First-principles data

r2SCAN+U+rVV10 predicts that CsLiMnCl$_4$ (P2$_1$/m, no. 11) has a maximum spin moment within an atomic sphere of 4.32 μB.